B4 ZnO, K on Zn's site, in its lowest form at each charge; HSEsol (remark: not checked against measurements); lowest principal value of the force dipole tensor at defect charge q = 0 (positive when it dilates the crystal): 11.8 eV; median of the three elastic dipole tensor eigenvalues for the defect with charge 0 (positive when the crystal tends to expand): 12.8 eV; largest principal value of the elastic dipole tensor in charge state 0 (positive for lattice expansion): 14.5 eV
P42/nmc-phase Hf0.5Zr0.5O2 whose cation sites are 18.8% Sm and whose O sites are 4.69% vacant, the vacancies compensating the dopant, 0 GPa, Hf13Zr13Sm6O61 quasirandom supercell, single configuration; DFT (LDA) (remark: not checked against measurements; the tetragonal cell is distorted, and is tetragonal only on average; nearer to cubic than to tetragonal); average ion-clamped dielectric constant ε∞: 5.20
hexagonal vanadium disilicide (VSi2) (P6_222), (10-10) surface, outer planes as cut: Si2/V/Si2/Si at depths of 0.0/0.6/1.3/1.9 Å; RPBE//rev-vdW-DF2 (remark: not checked against measurements); vacuum work function: 4.6 eV; vs measured: VSi2 (P6222): work function = 3.2 eV (298 K)
alpha-germanium monotelluride, Mg_Ge defect, each chemical potential set to the energy per atom of the pure element; hybrid DFT (HSE06) (remark: not checked against measurements); ΔHf (EF = E_VBM + Eg/2): -1.58 eV; lowest-formation-energy charge state at midgap: 0.00 e; defect formation energy of the 0 charge state for EF at the valence band edge: -1.58 eV
amorphous HfO2 surface with an OH density of 6.7 nm⁻², (cyclopentadienyl)tris(dimethylamido)hafnium adsorbed on a full inhibitor layer of butanoic acid (bound by nPrCOOH + OH* → C4H7O2* + H2O; 5.0 per nm²), 1.19 nm² supercell; transition-state theory on r²SCAN+rVV10 (remark: not checked against measurements; one patch of a glass that a learned potential made; with estimated vibrations); kB T² d ln k_des/dT for molecular desorption at 250 °C: 0.67 eV; log10 of the desorption prefactor of the molecularly adsorbed species in s⁻¹ at 250 °C: 19.1; log10 of the molecular desorption rate constant in s⁻¹ at 150 °C: 11.1; log10 of the molecular desorption rate constant in s⁻¹ at 250 °C: 12.6
amorphous form of Ga2O3, Ga atom (neighbours O at 1.79, 1.85, 1.90 and 1.93 Å; nearest metal Ga at 2.71 Å; 3.42 Å from the defect) at an O vacancy (charge +2; the missing O was bonded to 3 Ga; nearest metals Ga at 1.8 Å, Ga at 2.2 Å, Ga at 2.4 Å, Ga at 2.4 Å and Ga at 3.2 Å); HSE06 on r²SCAN geometries (remark: such values missed their lab check; a learned potential made the glass; includes a lasting rearrangement of the glass); gallium-71 quadrupolar coupling C_Q: 25.3 MHz; electric-field-gradient (EFG) asymmetry η: 0.65
the gas-phase reaction Ag(mmp) → Ag + mmp, mmp: 1-methoxy-2-methyl-2-propoxo; a collision-limit estimate on CCSD(T)//PBE0-D3(BJ) (remark: not checked against measurements); maximum possible log10 k∞ at 200 °C, k∞ in s⁻¹: -7.6; maximum possible log10 k∞ at 300 °C, k∞ in s⁻¹: -3.3; maximum possible log10 k∞ at 400 °C, k∞ in s⁻¹: -0.4
OH-terminated amorphous Ta2O5 (4.7 OH nm⁻²), Ti atom (in C6H18N3Ti; bonded to 3 N, and to 3 O of the surface) of the adsorbed product of the step O-H* + Ti(NMe2)4 → O-Ti(NMe2)3* + HNMe2, 0.79 nm⁻² coverage; r²SCAN ΔSCF on r²SCAN+rVV10 geometries (remark: not checked against measurements; one small patch, and a learned potential made the glass; the surface is metastable, as it has a lower form; the product may have lower forms; less sure for a transition metal in a compound); core-level Ti 2p3/2 binding-energy shift (relative to Ti bonded to 4 N in gaseous Ti(NMe2)4): 0.50 eV; initial-state part of the Ti 2p3/2 shift (relative to Ti bonded to 4 N in gaseous Ti(NMe2)4): 1.56 eV; final-state (screening) part of the Ti 2p3/2 shift (relative to Ti bonded to 4 N in gaseous Ti(NMe2)4): -1.06 eV
otherwise clean GaN(11-20), reaction CH3* + H* → CH4(g) (recombinative desorption) at two bonded surface atoms (Ga-CH3 and N-H), 1.14 nm² cell; transition-state theory on rev-vdW-DF2//r²SCAN+rVV10 (remark: r2SCAN+rVV10 missed its lab check on barriers); log10[k(700 °C)/s⁻¹]: 3.0; log10[k(900 °C)/s⁻¹]: 4.7; log10[k(1100 °C)/s⁻¹]: 5.9
vacuum-separated Hf0.5Zr0.5O2 (010) slab containing 6 cation layers and constructed from the monoclinic structure (space group P21/c), alternating planes of hafnium and zirconium, subjected to a biaxial strain of -1.5%, pristine surfaces; HSE06 on r²SCAN+rVV10 geometries (remark: not checked against measurements); surface energy γ (mean of both faces, relative to the equally strained crystal): 1.3 J m⁻²; energy relative to the unstrained bulk monoclinic (P21/c) phase: 370.7 meV per cation; bulk energy difference ΔE (equally strained parent crystal minus unstrained monoclinic P21/c): 19.5 meV per cation; magnitude of the vacuum-level step across the film: 0.03 eV
S adsorbed on clean Al(111), coverage 1.2 nm⁻², 0.83 nm² surface cell; r²SCAN+rVV10 (remark: from a provisional projection); ICOHP_avg,before of retained Al–Al back bonds for surface Al that ends up bonded to 1 added S: -1.97 eV; final-state average ICOHP of the unbroken back bonds to Al of surface Al atoms having 1 added S neighbors: -1.70 eV
gaseous HfCl4(NHMe2), name: tetrachloro(dimethylamine)hafnium; ωB97M-V//ωB97X-D3(BJ) (remark: not checked against measurements); IP_vert: 10.88 eV; adiabatic IP (cation fragments into a weakly bound complex): 8.97 eV; vertical electron affinity: 0.32 eV; EA_adiab: 0.77 eV; negative-ion vertical detachment energy: 1.56 eV